W (Pm-3n, No. 223), Ti diffusing by the vacancy mechanism, on the W sublattice, in a pair with one W vacancy by r²SCAN (remark: not checked against measurements) → migration barrier (along [100]) 3.05 eV, upper bound on the migration barrier (in all three dimensions) 3.34 eV, top of the highest hop in which the guest moves (above the lowest guest-vacancy pair) 0.84 eV, solute-vacancy binding energy (positive if they attract) -0.03 eV
inward transport of atomic chlorine at the Al3Ti (110) facet terminated by aluminum, 1.4 Cl nm⁻², incorporation from the most stable surface site into the most stable subsurface site (2.15–5 Å deep) by rev-vdW-DF2 (remark: not checked against measurements; the saddle leads to a state with a displaced host atom) → overall barrier (without zero-point energy) 5.38 eV, zero-point correction to the barrier 0.01 eV, rate prefactor (300 °C) 5e+11 s⁻¹